DFT results

## Th2N2Te (I4/mmm)
r2SCAN results
electron mass (in the ab plane): 0.71 m_e
electron mass (along c): 1.1 m_e

## Li4PdZrO6 (C2)
r2SCAN results
electron mass (at 6° from [101]): 1.2 m_e
electron mass (along b): 3.6 m_e
electron mass (at 6° from [10−1]): 12 m_e

## TlPbSbCl6 (P-31c)
r2SCAN+rVV10 results
electron mass (in the ab plane): 0.63 m_e
electron mass (along c): 1.1 m_e

## BaCoCm2O5 (Immm)
r2SCAN+U results
electron mass (along c): 0.69 m_e
electron mass (along b): 1.1 m_e
electron mass (along a): 1.2 m_e

## AgPtSbS3 (P212121)
r2SCAN results
electron mass (along c): 0.68 m_e
electron mass (along b): 1.1 m_e
electron mass (along a): 1.4 m_e

## Li2PdRh2O6 (C2/m)
r2SCAN results
electron mass (at 7° from [101]): 1.4 m_e
electron mass (along b): 1.6 m_e
electron mass (at 5° from [10−1]): 6.3 m_e

## Ra2Cu2PuS5 (C2/m)
r2SCAN+rVV10 results
electron mass (at 2° from c): 3.6 m_e
electron mass (along b): 5.7 m_e
electron mass (at 2° from the normal to the bc plane): 19 m_e

## K2LiAlBi2 (Ibam)
r2SCAN+rVV10 results
electron mass (along a): 0.55 m_e
electron mass (along b): 0.66 m_e
electron mass (along c): 0.78 m_e

## ScPSe3S (P-1)
r2SCAN+rVV10 results
electron mass (at 23° from a): 0.61 m_e
electron mass (at 22° from the normal to the ac plane): 0.87 m_e
electron mass (at 24° from the normal to the ab plane): 2.5 m_e

## La2TmInO6 (P2_1/c)
r2SCAN results
electron mass (along b): 0.58 m_e
electron mass (at 9° from the normal to the bc plane): 0.61 m_e
electron mass (at 9° from c): 0.63 m_e

## Li4MnO4 (P-1)
r2SCAN+U results
electron mass (at 5° from a): 0.71 m_e
electron mass (at 5° from the normal to the ab plane): 2.1 m_e

## RbCrSnCl6 (P312)
r2SCAN+U+rVV10 results
electron mass (in the ab plane): 18 m_e
electron mass (along c): 15 m_e

## LiGaW2O8 (P2/c)
r2SCAN results
electron mass (along b): 3.0 m_e
electron mass (along c): 3.0 m_e

## FrK4Br5 (Immm)
r2SCAN+rVV10 results
electron mass (along a): 0.37 m_e
electron mass (along b): 0.38 m_e
electron mass (along c): 0.41 m_e

## Na2TlUCl6 (R3)
r2SCAN+U results
electron mass (in the ab plane): 3.9 m_e
electron mass (along c): 2.7 m_e

## VMoF6 (R-3)
r2SCAN+U results
electron mass (in the ab plane): 17 m_e
electron mass (along c): 15 m_e